diphosphorus pentasulfide in P31m; r²SCAN+rVV10; net magnetization 0.00 μ_B/atom
Eu2Cs3Cl9 in P-3m1; r²SCAN+rVV10 (remark: the magnetic order is undecided); net magnetization 0.86 μ_B/atom
AlP3O6F6 in R-3c; r²SCAN+rVV10; net magnetization 0.00 μ_B/atom
Ti4ScP5 in P-3m1; r²SCAN+rVV10; net magnetization 0.00 μ_B/atom